[r²SCAN] Si on Hf's site near the interface of monoclinic HfO2(001) on amorphous SiO2, 1.3 Å into monoclinic HfO₂ from interface 1, site bonded to 7 O (remark: one site in one model; one charge is only metastable; the same calculation in HSE06 missed its lab check): E_t − E_V (0/-1, m-HfO₂) = 4.61 eV